| Compound | Symmetry | System | Functional | Remark | Result |
|---|---|---|---|---|---|
| ScInZnSe$_{3}$ (scandium indium zinc selenide) | Cmcm | (110) surface, 3.7 Å film | vdW-DF | doubtful: it includes the strain energy of another functional's geometry | surface energy per unit area 0.6 J m-2 |
| ordered Rb$_{0.5}$Na$_{2.5}$As | Immm | neutral vacant arsenic site (Va$_\text{As}$), 32-atom cell | Hartree-Fock | - | largest atomic spin magnetic moment 0.027 μB |
| intermetallic IrPb | Cmcm | - | LDA | - | calculated band-gap energy 0.0 eV |
| 4Hb-tantalum(IV) sulfide | - | - | r2SCAN | - | average DOS within approximately ±0.4 eV of the Fermi level 0.511 states/eV per atom |
| A15 Nb3Al | Pm-3n | Cu substituting for Nb, 1 in 24 | r²SCAN+SOC | - | ΔE$_{sub}$ 0.3 eV |
| cubic Laves phase NbCo$_{2}$ | - | rhodium-for-cobalt substitution (Rh$_\text{Co}$), 1 in 16 | HSE06 | - | average DOS within approximately ±0.4 eV of the Fermi level 0.873 states/eV per atom |
| Mg2Cd2HgS5 | Cm | (010) surface, 6.1 Å film | r2SCAN | - | ionization potential 6.2 eV |
| Ba3Au | R-3m | (11-20) surface, 6.9 Å film | PBEsol | - | work function Φ 2.5 eV |
| intermetallic ScFe$_{2}$Pt$_{9}$ | P4/mmm | - | PET-OMat-S (machine-learned potential) | not the ground state | compression modulus 197 GPa |
| Ba$_{2}$LaTaO$_{6}$ (barium lanthanum tantalum oxide) | R-3 | palladium-for-tantalum substitution (Pd$_\text{Ta}$), 1 in 4 | optB88-vdW | doubtful: it includes the strain energy of another functional's geometry | ΔE$_{sub}$ 10.6 eV |
| Ba$_{2}$IrO$_{3}$ (barium iridium oxide) | Immm | - | HSE03 | - | calculated band-gap energy 0.0 eV |
| orthorhombic dicobalt silicide | - | copper-for-silicon substitution (Cu$_\text{Si}$), 1 in 8 | SOGGA | - | average DOS within approximately ±0.4 eV of the Fermi level 1.097 states/eV per atom; spin polarization near the Fermi level -23.57 %; total magnetization of the cell 8.716 μB; largest atomic spin magnetic moment 0.843 μB |
| TiSnSb (titanium tin antimonide) | Fddd | (100) surface, 8.2 Å film | r²SCAN+D3(BJ)-ATM | - | calculated band-gap energy 0.0 eV |
| W2B | I4/mcm | Ir substituting for W, 1 in 16 | r2SCAN | - | unit cell dimension a 5.561 Å; unit cell dimension c 4.735 Å; average of the 15 shortest interatomic distances from the doping site 2.761 Å; relative change in volume per atom -0.495 % |
| strontium orthovanadate | R-3m | aluminum-for-vanadium substitution (Al$_\text{V}$), 1 in 8 | r2SCAN | - | total magnetization of the cell 2 μB; largest atomic spin magnetic moment 0.425 μB |
| Ca3Sc2HfAs6 | C2/m | (010) surface, 17.7 Å film | r²SCAN+SOC | doubtful: it includes the strain energy of another functional's geometry | surface energy per unit area 0.8 J m-2 |
| HfMoGe (hafnium molybdenum germanide) | Pnma | (100) surface, 10.4 Å film | PBEsol | - | work function Φ 3.4 eV |
| intermetallic Mn$_{2}$PtPd | Pmmm | (110) surface, 8.9 Å film | PBEsol | not the ground state | work function Φ 4.7 eV |
| InTeS | Cmcm | - | SevenNet-0 (machine-learned potential) | doubtful: it relaxed to a cell whose proportions differ from the given one's by over 8%; without LO-TO splitting | top zone-centre optical mode 228 1/cm |
| intermetallic LaIr$_{2}$ | Fd-3m | - | vdW-DF-cx | - | formation energy from the elements -0.7 eV per atom |
| InBN$_{2}$ | I-42d | (110) surface, 4.8 Å film | LDA | doubtful: it includes the strain energy of another functional's geometry | surface energy per unit area 1.5 J m-2 |
| Sc$_{2}$InN (scandium indium nitride) | P6$_{3}$/mmc | (10-10) surface, 8.4 Å film | HSE06 | doubtful: it includes the strain energy of another functional's geometry | surface energy per unit area 1.8 J m-2 |
| PbZnTe2 | R3m | sheet, 2 layers | sX-LDA | doubtful | ionization potential 5.7 eV |
| Mg$_{2}$CdZn$_{4}$O$_{7}$ (magnesium cadmium zinc oxide) | R3m | neutral vacant zinc site (Va$_\text{Zn}$) (site 3 of 4), 42-atom cell | HSE06 | - | calculated largest spacing between adjacent energy levels near the Fermi level 1.302 eV; calculated occupied-unoccupied gap 0.038 eV; total magnetization of the cell 2 μB; largest atomic spin magnetic moment 0.438 μB |
| SrMg$_{2}$Sb$_{2}$O$_{8}$ | P-3 | - | HSE06 | - | electron effective mass m* 0.47 m₀ |
| intermetallic Ta$_{2}$Ti$_{3}$Pt$_{3}$ | Cmmm | - | r2SCAN | - | average distance d$_{avg}$ from Ti to the 12 nearest atoms 2.847 Å |
| intermetallic ScAu$_{2}$AgGa$_{2}$ | P-3m1 | - | PBEsol | - | cell volume per atom 17 Å3/atom |
| RuAsP | P2/m | neutral As-on-Ru antisite (next to 2 As and 4 P), 24-atom cell, from the pure elements | WC | doubtful: it includes the strain energy of another functional's geometry | E$_{form}$ 4.2 eV |
| TaS$_{4}$ (tantalum sulfide) | C2/c | antimony-for-sulfur substitution (Sb$_\text{S}$) (site 4 of 4), 3.12% Sb | LDA | - | calculated occupied-unoccupied gap 0.000 eV |
| Co$_{2}$Si$_{3}$ (cobalt silicide) | - | (0001) film, about 9 Å thick | HSE06 | - | work function Φ 4.6 eV |
| Pb$_{3}$Si$_{3}$C$_{4}$Ge$_{2}$ | Cm | - | r2SCAN | - | cell volume per atom 18 Å3/atom |
| LiLuTe2 | P-3m1 | (11-20) surface, 4.2 Å film | LDA | - | calculated minimum vertical band gap 1.626 eV |